First-principles data

Within rev-vdW-DF2, gaseous NbC13H31O5 in the saturated vapor over solid Nb2(OiPr)8(OMe)2 (molecular crystal, SG P-1, 1 f.u./primitive cell, hypothetical structure modeled on the Ta analog) (remark: this method missed its lab check on differences between like compounds; melting and decomposition are ignored; this method overstates metal-organics' vapor pressures, on average over tenfold; a very soft mode may overstate the entropy and pressure; this functional's sublimation energies depend on the pseudopotentials) is found to have a vapour-phase mole fraction at the temperature where the vapour pressure reaches 1 Torr of 1.